compound & space group & system & functional & result \\
\hline
Ta$_{2}$Fe$_{3}$Co & R$\bar{3}$m, rhombohedral & double counting: fixed, kelvin: 600 & r2SCAN+DMFT at 600 K with a fixed double counting, paramagnetic & DMFT gap in the paramagnetic phase 0.0 eV \\
Co4GeSi & Pbam & double counting: fixed, bands: pbesol, kelvin: 600 & PBEsol+DMFT at 600 K with a fixed double counting, paramagnetic & DMFT gap in the paramagnetic phase 0.0 eV; mass renormalisation factor within DMFT 1.67; DMFT electronic specific heat coefficient per formula unit 36.1 mJ/(mol K²); maximum persistent local magnetic moment along one axis in the paramagnetic state (DMFT) 0.57 μB; largest equal-time local moment along one axis in DMFT 1.47 μB \\
FeRh3Bi12 & R-3 & double counting: fixed, bands: pbesol, kelvin: 600 & PBEsol+DMFT at 600 K with a fixed double counting, paramagnetic & DMFT gap in the paramagnetic phase 0.0 eV; mass renormalisation factor within DMFT 1.67; DMFT electronic specific heat coefficient per formula unit 41.0 mJ/(mol K²); maximum persistent local magnetic moment along one axis in the paramagnetic state (DMFT) 1.17 μB; largest equal-time local moment along one axis in DMFT 1.97 μB \\
MnPd4H & Cmmm & u: 5.1, double counting: fixed, bands: r2scan, kelvin: 600 & r2SCAN+DMFT at 600 K with U = 5.1 eV and a fixed double counting, paramagnetic & DMFT gap in the paramagnetic phase 0.0 eV; maximum persistent local magnetic moment along one axis in the paramagnetic state (DMFT) 4.23 μB; largest equal-time local moment along one axis in DMFT 4.31 μB \\
Ni$_{9}$Sn & P4/m, tetragonal & double counting: fixed, bands: pbesol, kelvin: 600 & PBEsol+DMFT at 600 K with a fixed double counting, paramagnetic & DMFT gap in the paramagnetic phase 0.0 eV; mass renormalisation factor within DMFT 1.90; DMFT electronic specific heat coefficient per formula unit 96.9 mJ/(mol K²); maximum persistent local magnetic moment along one axis in the paramagnetic state (DMFT) 0.29 μB; largest equal-time local moment along one axis in DMFT 1.04 μB \\
Co$_{4}$GeSi$_{3}$ & R3, rhombohedral & double counting: fixed, bands: r2scan, kelvin: 600 & r2SCAN+DMFT at 600 K with a fixed double counting, paramagnetic & DMFT gap in the paramagnetic phase 0.0 eV; mass renormalisation factor within DMFT 1.30; DMFT electronic specific heat coefficient per formula unit 4.3 mJ/(mol K²); maximum persistent local magnetic moment along one axis in the paramagnetic state (DMFT) 0.07 μB; largest equal-time local moment along one axis in DMFT 1.30 μB \\
TaMoMn$_{2}$ & Fm$\bar{3}$m, cubic & double counting: fixed, bands: pbesol, kelvin: 600 & PBEsol+DMFT at 600 K with a fixed double counting, paramagnetic & DMFT gap in the paramagnetic phase 0.0 eV; mass renormalisation factor within DMFT 1.37; DMFT electronic specific heat coefficient per formula unit 15.7 mJ/(mol K²); maximum persistent local magnetic moment along one axis in the paramagnetic state (DMFT) 0.46 μB; largest equal-time local moment along one axis in DMFT 1.90 μB \\
Ti$_{6}$CrFe$_{5}$N$_{2}$ & Imma, orthorhombic & - & PBEsol+DMFT at 600 K with a fixed double counting, paramagnetic & DMFT gap in the paramagnetic phase 0.0 eV; mass renormalisation factor within DMFT 1.60; DMFT electronic specific heat coefficient per formula unit 55.8 mJ/(mol K²); largest equal-time local moment along one axis in DMFT 2.05 μB; maximum persistent local magnetic moment along one axis in the paramagnetic state (DMFT) 0.90 μB \\
Ba$_{2}$Mn$_{3}$Sb$_{2}$O$_{2}$ & I4/mmm, tetragonal & - & PBEsol+DMFT at 600 K with a fixed double counting, paramagnetic & DMFT gap in the paramagnetic phase 0.0 eV; largest equal-time local moment along one axis in DMFT 4.72 μB; maximum persistent local magnetic moment along one axis in the paramagnetic state (DMFT) 4.69 μB \\
Li$_{6}$Ni$_{2}$CuN$_{3}$ & C2/m, monoclinic & - & r2SCAN+DMFT at 600 K with a fixed double counting, paramagnetic & DMFT gap in the paramagnetic phase 0.0 eV; largest equal-time local moment along one axis in DMFT 1.07 μB; maximum persistent local magnetic moment along one axis in the paramagnetic state (DMFT) 0.47 μB \\
Hf$_{3}$Mn$_{2}$RuO & F$\bar{4}$3m, cubic & double counting: fixed, bands: r2scan, kelvin: 600 & r2SCAN+DMFT at 600 K with a fixed double counting, paramagnetic & DMFT gap in the paramagnetic phase 0.0 eV; DMFT persistent local moment 1.97 μB; DMFT instantaneous local magnetic moment 2.7 μB \\
V$_{6}$Fe$_{12}$Ga$_{5}$Ge & Cmmm, orthorhombic & double counting: fixed, bands: pbesol, kelvin: 600 & PBEsol+DMFT at 600 K with a fixed double counting, paramagnetic & DMFT gap in the paramagnetic phase 0.0 eV; mass renormalisation factor within DMFT 1.62; DMFT electronic specific heat coefficient per formula unit 65.1 mJ/(mol K²); maximum persistent local magnetic moment along one axis in the paramagnetic state (DMFT) 0.31 μB; largest equal-time local moment along one axis in DMFT 1.77 μB \\